- near-interfacial V_O in an amorphous ZrO2/Al2O3 bilayer, both layers amorphous, d = 4.1 Å from interface 1 into a-Al2O3, local coordination 3 × Al: r²SCAN (remark: one site in one model; a nearby site is lower; a lower state of another sort isn't counted; includes a wider rearrangement of the stack; not converged with the cell's size; a lower structure may be missing; the same calculation in HSE06 missed its lab check) Fermi level above the amorphous ZrO2 VBM at which charge states +2 and +1 have equal formation energy 3.27 eV
- near-interfacial V_O in an amorphous ZrO2/SiO2 bilayer, both layers amorphous, d = 5.6 Å from interface 2 into a-SiO2, local coordination 2 × Si: HISS (remark: one site in one model; includes a wider rearrangement of the stack; not converged with the cell's size; the same calculation in HSE06 missed its lab check) Fermi level above the amorphous ZrO2 VBM at which charge states +2 and 0 have equal formation energy 3.16 eV